We ran one-shot HSE06 on r2SCAN+rVV10 orbitals and geometries on a free-standing (110) film of 12 cation layers cut from polar orthorhombic (Pca21) HfO2 (polar axis c, bare) (remark: this method missed its lab check; the k-mesh can miss a band edge) and found that its ionisation potential from the bulk valence band maximum averaged over the two faces is 7.01 eV.